According to r2SCAN meta-GGA, FePt9In2 (space group No. 123) has a plasma frequency of 4.10 eV, a rms Fermi velocity of 3.94 ×10⁵ m/s, a resistivity times mean free path of 13.0 ×10⁻¹⁶ Ω m², a lowest plasma frequency of 3.67 eV, a highest plasma frequency of 4.29 eV and a resistivity times mean free path along best axis of 11.9 ×10⁻¹⁶ Ω m².
At the r2SCAN meta-GGA level, Pt2GaSb (space group P-6m2) shows a plasma frequency of 6.91 eV, a rms Fermi velocity of 9.88 ×10⁵ m/s, a resistivity times mean free path of 10.4 ×10⁻¹⁶ Ω m², a lowest plasma frequency of 5.36 eV, a highest plasma frequency of 7.56 eV and a resistivity times mean free path along best axis of 8.70 ×10⁻¹⁶ Ω m².
At the r2SCAN meta-GGA level, ThIrIn5 (space group P4/mmm) shows a plasma frequency of 4.96 eV, a rms Fermi velocity of 6.53 ×10⁵ m/s, a resistivity times mean free path of 13.8 ×10⁻¹⁶ Ω m², a lowest plasma frequency of 3.66 eV, a highest plasma frequency of 5.50 eV and a resistivity times mean free path along best axis of 11.4 ×10⁻¹⁶ Ω m².
According to r2SCAN meta-GGA, Ce3In (space group No. 221) has a plasma frequency of 1.79 eV, a rms Fermi velocity of 1.29 ×10⁵ m/s, a resistivity times mean free path of 28.9 ×10⁻¹⁶ Ω m² and a spin polarisation of current of -53 %.
According to r2SCAN meta-GGA, Mo2FeCo3 (space group No. 194) has a plasma frequency of 2.99 eV, a rms Fermi velocity of 1.98 ×10⁵ m/s, a resistivity times mean free path of 12.4 ×10⁻¹⁶ Ω m², a lowest plasma frequency of 2.97 eV, a highest plasma frequency of 2.99 eV and a resistivity times mean free path along best axis of 11.8 ×10⁻¹⁶ Ω m².
At the r2SCAN meta-GGA level, U3Cu3Sn4 (space group No. 220) shows a plasma frequency of 1.13 eV, a rms Fermi velocity of 1.27 ×10⁵ m/s and a resistivity times mean free path of 53.3 ×10⁻¹⁶ Ω m².
At the r2SCAN meta-GGA level, La4Ge2C (space group No. 64) shows a plasma frequency of 0.65 eV, a rms Fermi velocity of 2.78 ×10⁵ m/s, a resistivity times mean free path of 337 ×10⁻¹⁶ Ω m², a lowest plasma frequency of 0.30 eV, a highest plasma frequency of 0.80 eV and a resistivity times mean free path along best axis of 225 ×10⁻¹⁶ Ω m².
At the r2SCAN meta-GGA level, Cu5AgAu6 (space group No. 71) shows a plasma frequency of 8.20 eV, a rms Fermi velocity of 11.7 ×10⁵ m/s, a resistivity times mean free path of 8.81 ×10⁻¹⁶ Ω m², a lowest plasma frequency of 7.85 eV, a highest plasma frequency of 8.51 eV and a resistivity times mean free path along best axis of 8.15 ×10⁻¹⁶ Ω m².
According to r2SCAN meta-GGA, Mg2Ag4Zn3 (space group No. 12) has a plasma frequency of 7.75 eV, a rms Fermi velocity of 12.5 ×10⁵ m/s, a resistivity times mean free path of 10.5 ×10⁻¹⁶ Ω m², a lowest plasma frequency of 6.89 eV, a highest plasma frequency of 8.20 eV and a resistivity times mean free path along best axis of 9.57 ×10⁻¹⁶ Ω m².
At the r2SCAN meta-GGA level, ZrSiAs (space group Pnma) shows a plasma frequency of 3.41 eV, a rms Fermi velocity of 4.26 ×10⁵ m/s, a resistivity times mean free path of 19.0 ×10⁻¹⁶ Ω m², a lowest plasma frequency of 2.44 eV, a highest plasma frequency of 4.02 eV and a resistivity times mean free path along best axis of 12.6 ×10⁻¹⁶ Ω m².
According to r2SCAN meta-GGA, Hf2Nb2Pd (space group No. 139) has a plasma frequency of 4.80 eV, a rms Fermi velocity of 4.53 ×10⁵ m/s, a resistivity times mean free path of 10.0 ×10⁻¹⁶ Ω m², a lowest plasma frequency of 3.66 eV, a highest plasma frequency of 5.28 eV and a resistivity times mean free path along best axis of 8.41 ×10⁻¹⁶ Ω m².
At the r2SCAN meta-GGA level, Ti5Ag (space group No. 65) shows a plasma frequency of 2.17 eV, a rms Fermi velocity of 2.14 ×10⁵ m/s, a resistivity times mean free path of 24.0 ×10⁻¹⁶ Ω m², a lowest plasma frequency of 1.82 eV, a highest plasma frequency of 2.41 eV and a resistivity times mean free path along best axis of 20.7 ×10⁻¹⁶ Ω m².
According to r2SCAN+rVV10, La3Bi2Se (space group No. 164) has a plasma frequency of 2.80 eV, a rms Fermi velocity of 5.29 ×10⁵ m/s, a resistivity times mean free path of 33.9 ×10⁻¹⁶ Ω m², a lowest plasma frequency of 2.15 eV, a highest plasma frequency of 3.07 eV and a resistivity times mean free path along best axis of 28.4 ×10⁻¹⁶ Ω m².
At the r2SCAN meta-GGA level, Ti4GaSi (space group No. 124) shows a plasma frequency of 2.97 eV, a rms Fermi velocity of 2.77 ×10⁵ m/s, a resistivity times mean free path of 16.6 ×10⁻¹⁶ Ω m², a lowest plasma frequency of 2.63 eV, a highest plasma frequency of 3.55 eV and a resistivity times mean free path along best axis of 11.2 ×10⁻¹⁶ Ω m².
According to r2SCAN meta-GGA, HfCo5P2 (space group Immm) has a plasma frequency of 2.35 eV, a rms Fermi velocity of 2.24 ×10⁵ m/s, a resistivity times mean free path of 21.3 ×10⁻¹⁶ Ω m², a lowest plasma frequency of 1.50 eV, a highest plasma frequency of 2.98 eV and a resistivity times mean free path along best axis of 13.0 ×10⁻¹⁶ Ω m².
At the r2SCAN meta-GGA level, Mg5AuIn (space group No. 123) shows a plasma frequency of 5.92 eV, a rms Fermi velocity of 9.70 ×10⁵ m/s, a resistivity times mean free path of 14.3 ×10⁻¹⁶ Ω m², a lowest plasma frequency of 5.22 eV, a highest plasma frequency of 6.25 eV and a resistivity times mean free path along best axis of 12.9 ×10⁻¹⁶ Ω m².
At the r2SCAN meta-GGA level, YHf2Ni9 (space group No. 166) shows a plasma frequency of 2.62 eV, a rms Fermi velocity of 2.05 ×10⁵ m/s, a resistivity times mean free path of 17.0 ×10⁻¹⁶ Ω m², a lowest plasma frequency of 2.41 eV, a highest plasma frequency of 2.72 eV and a resistivity times mean free path along best axis of 15.8 ×10⁻¹⁶ Ω m².
At the r2SCAN meta-GGA level, NiTi2Te4 (space group No. 12) shows a plasma frequency of 1.71 eV, a rms Fermi velocity of 2.41 ×10⁵ m/s, a resistivity times mean free path of 45.0 ×10⁻¹⁶ Ω m², a lowest plasma frequency of 1.56 eV, a highest plasma frequency of 1.85 eV and a resistivity times mean free path along best axis of 37.6 ×10⁻¹⁶ Ω m².
According to r2SCAN meta-GGA, La3In2Ge (space group No. 164) has a plasma frequency of 3.00 eV, a rms Fermi velocity of 4.77 ×10⁵ m/s, a resistivity times mean free path of 28.4 ×10⁻¹⁶ Ω m², a lowest plasma frequency of 2.90 eV, a highest plasma frequency of 3.19 eV and a resistivity times mean free path along best axis of 27.3 ×10⁻¹⁶ Ω m².
According to r2SCAN meta-GGA, Ag5F (space group No. 65) has a plasma frequency of 6.06 eV, a rms Fermi velocity of 9.96 ×10⁵ m/s, a resistivity times mean free path of 13.9 ×10⁻¹⁶ Ω m², a lowest plasma frequency of 4.98 eV, a highest plasma frequency of 7.16 eV and a resistivity times mean free path along best axis of 9.49 ×10⁻¹⁶ Ω m².
According to r2SCAN meta-GGA, CaZn2Sn2 (space group No. 12) has a plasma frequency of 1.86 eV, a rms Fermi velocity of 6.00 ×10⁵ m/s, a resistivity times mean free path of 90.8 ×10⁻¹⁶ Ω m², a lowest plasma frequency of 1.31 eV, a highest plasma frequency of 2.57 eV and a resistivity times mean free path along best axis of 51.4 ×10⁻¹⁶ Ω m².
According to r2SCAN meta-GGA, Ba3Au2Zn2 (space group Immm) has a plasma frequency of 3.17 eV, a rms Fermi velocity of 4.22 ×10⁵ m/s, a resistivity times mean free path of 23.0 ×10⁻¹⁶ Ω m², a lowest plasma frequency of 2.68 eV, a highest plasma frequency of 3.70 eV and a resistivity times mean free path along best axis of 18.4 ×10⁻¹⁶ Ω m².
According to r2SCAN meta-GGA, Sc4Ag2GaAl (space group R-3m) has a plasma frequency of 3.13 eV, a rms Fermi velocity of 3.65 ×10⁵ m/s and a resistivity times mean free path of 19.1 ×10⁻¹⁶ Ω m².
At the r2SCAN meta-GGA level, Ti6Co5Cu (space group No. 71) shows a plasma frequency of 3.85 eV, a rms Fermi velocity of 3.47 ×10⁵ m/s, a resistivity times mean free path of 12.6 ×10⁻¹⁶ Ω m², a lowest plasma frequency of 3.76 eV, a highest plasma frequency of 3.98 eV and a resistivity times mean free path along best axis of 11.7 ×10⁻¹⁶ Ω m².
According to r2SCAN meta-GGA, Ti4C (space group No. 166) has a plasma frequency of 2.84 eV, a rms Fermi velocity of 2.39 ×10⁵ m/s, a resistivity times mean free path of 15.3 ×10⁻¹⁶ Ω m², a lowest plasma frequency of 2.11 eV, a highest plasma frequency of 3.14 eV and a resistivity times mean free path along best axis of 12.8 ×10⁻¹⁶ Ω m².
According to r2SCAN+rVV10, SnBi2 (space group No. 12) has a plasma frequency of 8.79 eV, a rms Fermi velocity of 13.8 ×10⁵ m/s, a resistivity times mean free path of 9.11 ×10⁻¹⁶ Ω m², a lowest plasma frequency of 7.68 eV, a highest plasma frequency of 9.42 eV and a resistivity times mean free path along best axis of 8.19 ×10⁻¹⁶ Ω m².
At the r2SCAN meta-GGA level, BaSrAg2In2 (space group P-3m1) shows a plasma frequency of 3.88 eV, a rms Fermi velocity of 5.41 ×10⁵ m/s, a resistivity times mean free path of 19.6 ×10⁻¹⁶ Ω m², a lowest plasma frequency of 1.74 eV, a highest plasma frequency of 4.59 eV and a resistivity times mean free path along best axis of 13.9 ×10⁻¹⁶ Ω m².
According to r2SCAN meta-GGA, La2NiAu3Ge4 (space group No. 115) has a plasma frequency of 4.19 eV, a rms Fermi velocity of 5.51 ×10⁵ m/s, a resistivity times mean free path of 16.4 ×10⁻¹⁶ Ω m², a lowest plasma frequency of 3.42 eV, a highest plasma frequency of 4.53 eV and a resistivity times mean free path along best axis of 13.9 ×10⁻¹⁶ Ω m².
At the r2SCAN meta-GGA level, NiPdAl2 (space group No. 123) shows a plasma frequency of 7.41 eV, a rms Fermi velocity of 8.79 ×10⁵ m/s, a resistivity times mean free path of 8.03 ×10⁻¹⁶ Ω m², a lowest plasma frequency of 7.37 eV, a highest plasma frequency of 7.43 eV and a resistivity times mean free path along best axis of 7.86 ×10⁻¹⁶ Ω m².
At the r2SCAN meta-GGA level, Mn2RhS4 (space group Imma) shows a plasma frequency of 1.08 eV, a rms Fermi velocity of 2.17 ×10⁵ m/s, a resistivity times mean free path of 93.7 ×10⁻¹⁶ Ω m², a lowest plasma frequency of 0.94 eV, a highest plasma frequency of 1.29 eV and a resistivity times mean free path along best axis of 66.6 ×10⁻¹⁶ Ω m².
At the r2SCAN meta-GGA level, La2Pd6B (space group No. 164) shows a plasma frequency of 3.34 eV, a rms Fermi velocity of 5.83 ×10⁵ m/s, a resistivity times mean free path of 26.9 ×10⁻¹⁶ Ω m², a lowest plasma frequency of 3.10 eV, a highest plasma frequency of 3.78 eV and a resistivity times mean free path along best axis of 20.7 ×10⁻¹⁶ Ω m².
According to r2SCAN meta-GGA, SrMg2PtSn (space group No. 107) has a plasma frequency of 4.68 eV, a rms Fermi velocity of 6.41 ×10⁵ m/s, a resistivity times mean free path of 15.8 ×10⁻¹⁶ Ω m², a lowest plasma frequency of 3.88 eV, a highest plasma frequency of 5.97 eV and a resistivity times mean free path along best axis of 10.9 ×10⁻¹⁶ Ω m².